{"compound": "CHCCHCH(C)O on Mo(111)", "method": "rev-vdW-DF2", "remark": "this method missed its lab check; some starts fell apart, so it may be short-lived", "formation energy relative to CH4(g), H2O(g) and H2(g) [eV]": 4.07}
{"compound": "amorphous InGaZnO_x (In/Ga/Zn molar ratio 4/2/3)", "system": "In atom (bonded to 6 O at 2.12 to 2.22 Å), quenched, defect-free, sample ID 6", "method": "LAK on r2SCAN geometries", "remark": "such values missed their lab check, which had only other elements; a learned potential made the glass", "QCC C_Q for In-115 [MHz]": 109}